Formula & System & Method & Remark & Result \\
\hline
one Cl atom replacing one O atom in a-InGaZnO$_{4}$ at a reduced density of 5.24 g/cm³ & in place of an O atom that was bonded to two Zn (2.02, 2.04 Å) and two In (2.22, 2.23 Å) & HSE06 & a learned potential made the glass; not checked against measurements; one site in one model & energy change on filling the oxygen vacancy from ½Cl$_{2}$ (charge 0 before and +1 after, Fermi level at the conduction band edge, negative if favourable) -2.65 eV; energy change on filling the oxygen vacancy from ½Cl$_{2}$ (charge +2 before and +1 after, Fermi level at the conduction band edge, negative if favourable) -2.85 eV \\
F on O's site in amorphous In-Zn oxide (In:Zn = 2:1) & at an O site originally bonded to In at 2.05 Å, In at 2.11 Å, In at 2.13 Å & HISS & a learned potential made the glass; not checked against measurements; one site in one model & energy change on filling the oxygen vacancy from ½F$_{2}$ (charge 0 before and +1 after, Fermi level at the conduction band edge, negative if favourable) -4.52 eV; energy change on filling the oxygen vacancy from ½F$_{2}$ (charge +2 before and +1 after, Fermi level at the conduction band edge, negative if favourable) -4.53 eV \\
a-InGaZnO (In:Ga:Zn = 1:2:1) with one O atom replaced by Cl & at the oxygen site bound to gallium at 1.84 and 1.87 Å and to zinc at 2.33 Å before defect formation & HISS & a learned potential made the glass; not checked against measurements; one site in one model & energy change on filling the oxygen vacancy from ½Cl$_{2}$ (charge 0 before and +1 after, Fermi level at the conduction band edge, negative if favourable) -2.03 eV; energy change on filling the oxygen vacancy from ½Cl$_{2}$ (charge +2 before and +1 after, Fermi level at the conduction band edge, negative if favourable) -2.96 eV \\
substitutional F on the O site in amorphous In-Ga-O (In:Ga = 3:1) & mean of the values at the individual sites & HSE06 & a learned potential made the glass; not checked against measurements; the sites that gave a value needn't be typical & energy change on filling the oxygen vacancy from ½F$_{2}$ (charge 0 before and +1 after, Fermi level at the conduction band edge, negative if favourable) -4.61 eV \\
Cl on O's site in amorphous In-Ga-Zn oxide (In:Ga:Zn = 1:3:6) & mean over sites & HISS & a learned potential made the glass; not checked against measurements & energy change on filling the oxygen vacancy from ½Cl$_{2}$ (charge 0 before and +1 after, Fermi level at the conduction band edge, negative if favourable) -1.73 eV; energy change on filling the oxygen vacancy from ½Cl$_{2}$ (charge +2 before and +1 after, Fermi level at the conduction band edge, negative if favourable) -2.86 eV \\
a-InGaZnO (In:Ga:Zn = 2:1:1) with one O atom replaced by F & 3-fold O site, pre-defect bonds to In of 2.02/2.06/2.12 Å & HSE06 (relaxed in HSE06) & a learned potential made the glass; not checked against measurements; one site in one model & energy change on filling the oxygen vacancy from ½F$_{2}$ (charge 0 before and +1 after, Fermi level at the conduction band edge, negative if favourable) -3.93 eV; energy change on filling the oxygen vacancy from ½F$_{2}$ (charge +2 before and +1 after, Fermi level at the conduction band edge, negative if favourable) -4.51 eV \\
a-InGaZnO (In:Ga:Zn = 1:1:2) with one O atom replaced by F & where the host O had one 1.97 Å bond to Zn and three bonds to In of 2.12, 2.17 and 2.30 Å & HSE06 & a learned potential made the glass; not checked against measurements; one site in one model & energy change on filling the oxygen vacancy from ½F$_{2}$ (charge 0 before and +1 after, Fermi level at the conduction band edge, negative if favourable) -3.89 eV; energy change on filling the oxygen vacancy from ½F$_{2}$ (charge +2 before and +1 after, Fermi level at the conduction band edge, negative if favourable) -3.73 eV \\
a-InGaZnO (In:Ga:Zn = 3:2:1) with one O atom replaced by Cl & O site with Ga–O = 1.82 Å, Zn–O = 1.88 Å and In–O = 2.14 Å before defect formation & HSE06 & a learned potential made the glass; not checked against measurements; one site in one model & energy change on filling the oxygen vacancy from ½Cl$_{2}$ (charge 0 before and +1 after, Fermi level at the conduction band edge, negative if favourable) -1.47 eV; energy change on filling the oxygen vacancy from ½Cl$_{2}$ (charge +2 before and +1 after, Fermi level at the conduction band edge, negative if favourable) -1.43 eV \\
one N atom replacing one O atom in a-In$_{2}$O$_{3}$ & at an O site with original In–O bond lengths of 2.12, 2.12, 2.18 and 2.25 Å & r2SCAN & a learned potential made the glass; not checked against measurements, and a related check on crystals missed; one site in one model & energy change on filling the oxygen vacancy from ½N$_{2}$ (charge 0 before and -1 after, Fermi level at the conduction band edge, negative if favourable) 0.55 eV; energy change on filling the oxygen vacancy from ½N$_{2}$ (charge +2 before and -1 after, Fermi level at the conduction band edge, negative if favourable) 1.49 eV \\
substitutional F on the O site in amorphous In-Zn-O (In:Zn = 1:5) & at an O site with original Zn–O bond lengths of 1.93, 1.99, 2.04 and 2.07 Å & HSE06 & a learned potential made the glass; not checked against measurements; one site in one model & energy change on filling the oxygen vacancy from ½F$_{2}$ (charge 0 before and +1 after, Fermi level at the conduction band edge, negative if favourable) -4.84 eV; energy change on filling the oxygen vacancy from ½F$_{2}$ (charge +2 before and +1 after, Fermi level at the conduction band edge, negative if favourable) -3.97 eV \\
substitutional N on the O site in amorphous In-Ga-O (In:Ga = 1:5) & at the oxygen site bound to gallium at 1.87 and 1.89 Å and to indium at 2.13 Å before defect formation & HISS & a learned potential made the glass; not checked against measurements, and a related check on crystals missed; one site in one model & energy change on filling the oxygen vacancy from ½N$_{2}$ (charge 0 before and -1 after, Fermi level at the conduction band edge, negative if favourable) -1.45 eV \\
substitutional Cl on the O site in amorphous Ga-Zn-O (Ga:Zn = 1:5) & where the host O had one 1.84 Å bond to Ga and three bonds to Zn of 1.96, 2.06 and 2.15 Å & HSE06 (relaxed in HSE06) & a learned potential made the glass; not checked against measurements; one site in one model & energy change on filling the oxygen vacancy from ½Cl$_{2}$ (charge 0 before and +1 after, Fermi level at the conduction band edge, negative if favourable) -1.46 eV; energy change on filling the oxygen vacancy from ½Cl$_{2}$ (charge +2 before and +1 after, Fermi level at the conduction band edge, negative if favourable) -3.21 eV \\
one F atom replacing one O atom in a-Ga$_{2}$O$_{3}$ & 3-fold O site, pre-defect bonds to Ga of 1.79/1.86/1.98 Å & r2SCAN & a learned potential made the glass; not checked against measurements; one site in one model & energy change on filling the oxygen vacancy from ½F$_{2}$ (charge 0 before and +1 after, Fermi level at the conduction band edge, negative if favourable) -3.61 eV; energy change on filling the oxygen vacancy from ½F$_{2}$ (charge +2 before and +1 after, Fermi level at the conduction band edge, negative if favourable) -5.87 eV \\
substitutional Cl on the O site in amorphous Ga-Zn-O (Ga:Zn = 5:1) & in place of an O atom that was bonded to two Ga (1.90, 1.92 Å) and two Zn (2.01, 2.12 Å) & HSE06 & a learned potential made the glass; not checked against measurements; one site in one model & energy change on filling the oxygen vacancy from ½Cl$_{2}$ (charge 0 before and +1 after, Fermi level at the conduction band edge, negative if favourable) -0.50 eV; energy change on filling the oxygen vacancy from ½Cl$_{2}$ (charge +2 before and +1 after, Fermi level at the conduction band edge, negative if favourable) -2.20 eV \\
N on O's site in amorphous In-Zn oxide (In:Zn = 1:3) & at an O site originally bonded to Zn at 1.97 Å, Zn at 1.99 Å, Zn at 2.06 Å, In at 2.22 Å & HSE06 (relaxed in HSE06) & a learned potential made the glass; not checked against measurements, and a related check on crystals missed; one site in one model & energy change on filling the oxygen vacancy from ½N$_{2}$ (charge 0 before and -1 after, Fermi level at the conduction band edge, negative if favourable) 0.02 eV; energy change on filling the oxygen vacancy from ½N$_{2}$ (charge +2 before and -1 after, Fermi level at the conduction band edge, negative if favourable) 0.44 eV \\
a-InGaZnO (In:Ga:Zn = 1:4:1) with one O atom replaced by F & at the oxygen site bound to gallium at 1.81 and 1.91 Å and to indium at 2.12 Å before defect formation & HSE06 (relaxed in HSE06) & a learned potential made the glass; not checked against measurements; one site in one model & energy change on filling the oxygen vacancy from ½F$_{2}$ (charge 0 before and +1 after, Fermi level at the conduction band edge, negative if favourable) -4.79 eV; energy change on filling the oxygen vacancy from ½F$_{2}$ (charge +2 before and +1 after, Fermi level at the conduction band edge, negative if favourable) -4.12 eV \\